Simulation summary

The (100) surface plane of SrMg2AuGa (I4mm) (6.6 Å slab) was studied in HSEsol, where its vacuum work function equals 3.3 eV.

The (110) surface of CdHgTe2 (I-42d) (11.5 Å film) was studied in DFT (r2SCAN), where its calculated bandgap energy equals 1.1 eV.

Within DFT-PBEsol, SrLa4 (I4/mmm) is found to have a minimum optical phonon frequency ω_min at the Γ point (imaginary modes negative) of 40.55 cm⁻¹.

Within SCAN+rVV10, the (110) surface of Sc4TiAs5 (I4/m) (11.9 Å film) is found to have a vacuum work function of 3.8 eV.

Y4CNSe2 (P2/m) was studied in hybrid DFT (HSE06), where its density of states within about 0.4 eV of the Fermi energy equals 0.221 states/eV per atom.

Mo2WAl (P4/mmm) was studied in DFT (r2SCAN), where its c33 equals 343.8 GPa, its c44 equals 93.41 GPa, its VRH Poisson's ratio equals 0.333, its vL (polycrystal) equals 5.688 km/s, its transverse acoustic velocity vT in polycrystalline form equals 2.850 km/s and its θD^el equals 381.8 K.

Within hybrid DFT (HSE06), TaNbPd12Zn2 (I4/mmm) is found to have an atomic volume of 15 Å³ per atom.

HfSn2SiO8 (Immm) was studied in DFT (r2SCAN), where its direction-averaged hole mass mh (harmonic mean) equals 1.625 m_e, its Hill shear modulus equals 103.7 GPa, its Young's modulus E in the Hill approximation equals 269.3 GPa, its alloy formation enthalpy from the Immm parent compounds Sn3SiO8 and Hf3SiO8 equals 12.61 meV per atom, its VRH Poisson's ratio equals 0.299 and its vL (polycrystal) equals 7.122 km/s.

Mg2Cd4Se5Te (P3m1) was studied in DFT (r2SCAN), where its a equals 4.352 Å and its c-axis length equals 21.27 Å.

A sheet of GeSe (R-3m) (1 layer) was studied in PET-OMAD-S (machine-learned potential) (remark: doubtful: it includes the strain energy of another functional's geometry), where its ΔHf equals -0.1 eV per atom.

Within r2SCAN+D3(BJ), TaNbMo2S7Se (Cm) is found to have a density of states within about 0.4 eV of the Fermi energy of 0.448 states/eV per atom and an alloy formation enthalpy from the Cm parent compounds Ta2Mo2S7Se and Nb2Mo2S7Se of 0.834 meV per atom.

Within DFT (r2SCAN), an In-for-Al substitution (next to 2 Al and 6 Cu) in Ca2Cu7Al3 (P2/m) (site fraction 1/6) is found to have an a of 5.249 Å, a cell length b of 4.097 Å, a c-axis length of 8.952 Å, an average nearest-neighbor distance at the 8-coordinate dopant site of 2.705 Å and a ΔV_atom/V_atom of 2.055 %.